* Fe, (110)-oriented slab, about 14 Å thick, with Ru for the outermost Fe: DFT-PBEsol average nearest-neighbor distance ⟨d_NN⟩ 2.425 Å, separation of the outermost nuclei along the surface normal 12.19 Å, separation between a replacement atom and the closest atom in the rest of the thin film 2.529 Å